crystal	space group	case	functional	result
B₄Ta₃Zr	Pmm2	-	LAK	electronic density of states near the Fermi level (within about 0.2 eV) 0.209 states/eV per atom
CuIn₂	I4/mcm	using the AuIn₂ cell parameters	sX-LDA	electronic density of states near the Fermi level (within about 0.2 eV) 0.312 states/eV per atom
Hf₂NZr	Cmmm	[010] axis strained uniaxially by +2.4%	r2SCAN+rVV10	electronic density of states near the Fermi level (within about 0.2 eV) 0.439 states/eV per atom; Fermi velocity averaged over the Fermi surface 4.097 10⁵ m/s; strain energy 6.950 meV per atom; uniaxial stress (+ tensile, − compressive) 5.176 GPa
AlB2-type B₂Hf	P6/mmm	[11̄00] axis strained uniaxially by +1%	DFT-r2SCAN	electronic density of states near the Fermi level (within about 0.2 eV) 0.091 states/eV per atom; strain energy 1.783 meV per atom; uniaxial stress (+ tensile, − compressive) 5.696 GPa
Si₄TiZn₂Zr	P4mm	-	r2SCAN+SOC	electronic density of states near the Fermi level (within about 0.2 eV) 0.302 states/eV per atom
S₅Ta₂TeW	Cm	-	DFT-r2SCAN	electronic density of states near the Fermi level (within about 0.2 eV) 0.293 states/eV per atom
CoCuNiSn₂	P3m1	-	r2SCAN+rVV10	electronic density of states near the Fermi level (within about 0.2 eV) 0.541 states/eV per atom
AlInSn₂	P4/mmm	-	DFT (LDA)	electronic density of states near the Fermi level (within about 0.2 eV) 0.451 states/eV per atom
Au₃VY₂	R3̄m	-	DFT-PBEsol	electronic density of states near the Fermi level (within about 0.2 eV) 1.179 states/eV per atom; DOS spin polarization near EF 18.33 %; G_VRH 36.81 GPa; Young's modulus E in the Hill approximation 99.13 GPa; elastic constant C11 143.9 GPa; elastic constant C12 85.89 GPa
Ga₅LuZn	P4/mmm	-	BEEF-vdW	electronic density of states near the Fermi level (within about 0.2 eV) 0.324 states/eV per atom
AsBi₂Lu₄P	P2/m	-	DFT-PBEsol	electronic density of states near the Fermi level (within about 0.2 eV) 0.233 states/eV per atom; G_VRH 43.83 GPa; Young's modulus E in the Hill approximation 110.1 GPa; polycrystalline Poisson's ratio ν (Hill average) 0.256; longitudinal wave speed cL in a polycrystal 3.603 km s⁻¹; speed of sound (shear waves, polycrystal) 2.062 km s⁻¹
Rh₃Si	I4/mcm	-	DFT-PBEsol	electronic density of states near the Fermi level (within about 0.2 eV) 0.828 states/eV per atom; G_VRH 102.1 GPa; Young's modulus E in the Hill approximation 271.7 GPa; elastic constant C11 407.1 GPa; elastic constant C12 177.5 GPa; elastic constant C13 202.3 GPa